First-principles data

- C7H8N4S [P2_1]: GLLB-SC directionally averaged hole effective mass (harmonic mean) 5.620 m0
- AgIn2F7 [R-3m]: AK13 (remark: doubtful) directionally averaged hole effective mass (harmonic mean) 7.690 m0
- ordered Ge1.5Si1.5N4 [R3], -3% uniaxial strain along [0001]: GLLB-SC directionally averaged hole effective mass (harmonic mean) 1.573 m0
- rhombohedral S [R-3], at 1 GPa: rev-vdW-DF2 directionally averaged hole effective mass (harmonic mean) 1.940 m0
- PbSnS2 [Amm2], -1% biaxial strain in the (001) plane: DFT (LDA) (remark: doubtful: the gap is so narrow that the bands may be inverted) directionally averaged hole effective mass (harmonic mean) 0.211 m0
- Cs3PSeS2 [Cc]: DFT-r2SCAN (remark: doubtful) directionally averaged hole effective mass (harmonic mean) 2.359 m0
- Ba2BiCl [R-3m]: WC directionally averaged hole effective mass (harmonic mean) 0.473 m0
- C14H8S2 [P2_1/c], at 8 GPa: SCC-DFTB+LJ (tight binding) directionally averaged hole effective mass (harmonic mean) 2.456 m0
- La2CI2 [P-3m1]: r2SCAN+D3(BJ) directionally averaged hole effective mass (harmonic mean) 1.655 m0, Hill-averaged shear modulus GH 15.60 GPa, VRH-averaged elastic modulus E 40.07 GPa, C11 80.32 GPa, C12 31.63 GPa
- h-BN [P6_3/mmc], +1.5% uniaxial strain along [1-100], other dimensions held: r2SCAN+rVV10 (remark: doubtful) directionally averaged hole effective mass (harmonic mean) 1.010 m0
- NaSrHgBi [F-43m], -1.5% biaxial strain in the (001) plane: DFT-r2SCAN (remark: doubtful: two programs disagree under PBEsol) directionally averaged hole effective mass (harmonic mean) 0.263 m0
- β-SnS [Cmcm], -2% biaxial strain in the (010) plane: mBJ directionally averaged hole effective mass (harmonic mean) 0.150 m0 [experiment: unstrained SnS (orthorhombic, Pnma): hole mass 0.95 m_e (density-of-states)]